Compound	Symmetry	System	Method	Bulk modulus [GPa]	experiment
orthorhombic ZnPt3O4	Cmmm	non-spin-polarized	r²SCAN	188	-
triclinic PbC6ClF	P1	-	r2SCAN+rVV10	87	-
orthorhombic Ba5P4	Cmce	-	r2SCAN+rVV10	39	-
hexagonal K2Zn3As3	P-62m	-	r2SCAN+rVV10	31	-
trigonal Eu2GaSi3	P-3m1	-	r²SCAN	63	-
orthorhombic LaGdAu	Pnma	-	r²SCAN	55	-
hexagonal ZrCo3B2	P6/mmm	non-spin-polarized	r²SCAN	264	-
MgAgAl	Cmcm	-	r²SCAN	82	-
Y3HgGa5	P-62m	no spin	r²SCAN	78	-
orthorhombic La5Zn14	Cmmm	-	PBE	59	-
NaLiGd2O4	P21	-	r²SCAN	103	-
rhombohedral Y2Cu5Be12	R3m	-	PBE	113	-
orthorhombic LaEu2Be2Si4	Amm2	-	r²SCAN	76	-
orthorhombic WFeP	Pnma	-	r²SCAN	306	-
tetragonal Ni11Ga9	P4/m	non-spin-polarized	r²SCAN	175	-
Sc2Mg3Zn7	P-3m1	-	r²SCAN	73	-
tetragonal Hf2Ta3C3N2	I4/mmm	-	r²SCAN	303	-
monoclinic Th3C4N2	C2/m	-	r²SCAN	126	-
trigonal silver bismuth selenide (AgBiSe2)	P3m1	-	r2SCAN+rVV10	58	-
trigonal cesium nitrite (CsNO2)	P3121	-	r2SCAN+rVV10	22	-
rock-salt NbC	Fm-3m	-	r²SCAN	313	bulk modulus 320 GPa (298 K, isothermal)
triclinic uranium(VI) oxide (UO3)	P-1	-	r2SCAN+rVV10	66	-
monoclinic Be2AlSbO6	C2	-	r²SCAN	183	-
VCr2Ge	P42/mmc	-	r²SCAN	124	-